Computed values

1. clean Mo(110), C atom (in C4F4; bonded to F and 2 C, and to Mo of the surface) of reacted hexafluorobutadiene (split into C4F4 (on Mo) and 2 × F (on Mo)), surface concentration Γ = 0.89 nm⁻²: r²SCAN+rVV10 (remark: other products may be lower) d(C–F) 1.34 Å, length of the shortest carbon–carbon bond 1.41 Å, maximum bond distance r_max(C–C) 1.43 Å, C–Mo bond length to the surface 2.36 Å, vertical position with respect to the top non-H surface atom prior to adsorption 2.3 Å
2. hydroxylated monoclinic ZrO2(-111) surface (4.5 bridging OH/nm²), C atom (bonded to 3 F and C; one of 2 alike) of intact adsorbed hexafluoroacetylacetone (enol), surface concentration Γ = 0.75 nm⁻²: r²SCAN+rVV10 (remark: at best metastable, as a reacted form is lower; a bond of the surface opens) d(C–F) 1.34 Å, internuclear distance of the carbon-carbon bond 1.55 Å, vertical position with respect to the top non-H surface atom prior to adsorption 2.3 Å